Simulation summary

ScRhGe (Pnma), (010) surface, 8.2 Å film | r²SCAN | electronic DOS in a window of about ±0.2 eV centered on the Fermi energy: 0.614 states/eV per atom
V₃Mn₂ReCo₃Pt₃ (P1̄, #2) | r²SCAN (remark: doubtful) | magnetic moment per atom: 0.60 Bohr magnetons per atom
TaRhNiCu intermetallic (I4̄m2, #119), (100) surface plane, 3.8 Å thick film | r²SCAN | average nearest-neighbour interatomic distance: 2.511 angstrom | extent of the slab's atomic coordinates along the surface normal: 2.375 angstrom | shortest interatomic distance: 2.439 angstrom
MnFeGe (manganese iron germanide) (Pmmn, #59), (010) surface plane, 7.5 Å thick film | r²SCAN | average nearest-neighbour interatomic distance: 2.487 angstrom | extent of the slab's atomic coordinates along the surface normal: 6.198 angstrom | shortest interatomic distance: 2.443 angstrom
TaPt2Al5 (Fmmm) | r²SCAN+rVV10+SOC | average volume per atom: 15.2 Å^3/atom
Ag2CuPO4 (P1), neutral O vacancy (site 3 of 4), 32-atom cell | HSE06 | theoretical width of the largest electronic gap close to E_F: 2.143 eV | theoretical highest occupied to lowest unoccupied eigenvalue gap: 2.143 eV
A15 trimolybdenum silicide (Pm3̄n, #223) | PBEsol | lattice parameter a: 4.862 angstrom; vs experimental value: a = 4.89 Å (cubic)
Ta₂NbWS₈ (tantalum niobium tungsten sulfide) (P6̄m2, #187) | HISS | electronic DOS in a window of about ±0.4 eV centered on the Fermi energy: 0.418 states/eV per atom
MgCdZnS₃ (magnesium cadmium zinc sulfide) (Cm, #8) | r²SCAN | lattice parameter a: 13.23 angstrom | length of lattice vector b: 3.973 angstrom | c: 5.657 angstrom | lattice angle β of the conventional cell: 115.3 degrees
TiCrN (P4/nmm), neutral Ti-on-Cr antisite, 24-atom cell | PBEsol | electronic DOS in a window of about ±0.4 eV centered on the Fermi energy: 0.554 states/eV per atom
rhombohedral double perovskite Ba₂BiTaO₆, lithium dopant on a bismuth site, 1/4 substitution | PBEsol (remark: doubtful: the moment doesn't fit the electron count, so bands are partly filled on this k-mesh) | net μ_spin per cell: 1 Bohr magnetons | maximum local spin moment: 0.056 Bohr magnetons
GeCr2VSe4S2 (P1) | MACE-MPA-0 (machine-learned potential) | average volume per atom: 20.0 Å^3/atom
In2Al3P5 (I-4m2), S substituting for P (next to 4 In), 1 in 25 | PBEsol | substitution energy E_sub: 0.15 eV
α-titanium, substitutional palladium impurity, 1/36 substitution | BEEF-vdW | substitution energy E_sub: -0.75 eV
La₄YGa₅ intermetallic (P4/mmm, #123), (101) surface plane, 14.4 Å thick film | HSE06 (remark: doubtful: it includes the strain energy of another functional's geometry) | surface formation energy: 1.19 J/m^2
ZrNi2Sn (Fm-3m), (110) surface, 8.8 Å film | PBEsol | surface formation energy: 1.65 J/m^2
SrCa₂YSe₄ (strontium calcium yttrium selenide) (P2/m, #10), neutral vacancy on the yttrium sublattice, 32-atom supercell, referenced to the pure elements | MS-B86bl (remark: doubtful: it includes the strain energy of another functional's geometry) | E_f: 0.76 eV
NiAs-type TiSe (P63/mmc), Mo substituting for Ti, 1 in 18 | PBEsol | substitution energy E_sub: 2.10 eV
SrSnS₂ (strontium tin sulfide) (Cm, #8) | PBEsol | average volume per atom: 25.6 Å^3/atom
ordered MoGe₀.₇₅Si₁.₂₅ (P4mm, #99), niobium dopant on a molybdenum site (site 4 of 4), 1/16 substitution | PBEsol | electronic DOS in a window of about ±0.4 eV centered on the Fermi energy: 0.201 states/eV per atom
HfSeTe (F4̄3m, #216) | HISS | theoretical direct gap E_g,dir: 0.555 eV
ScCuSnS₃ (scandium copper tin sulfide) (P2₁/m, #11) | r²SCAN | lattice parameter a: 3.849 angstrom | length of lattice vector b: 9.764 angstrom | c: 6.661 angstrom
TaMoW2Se8 (Pmm2) | LDA (remark: doubtful: it includes the strain energy of another functional's geometry) | E_f: -0.68 eV/atom
barium indate (Ba₂In₂O₅) (C2/c, #15), germanium dopant on an indium site, 1/8 substitution | r²SCAN+rVV10 | substitution energy E_sub: 0.20 eV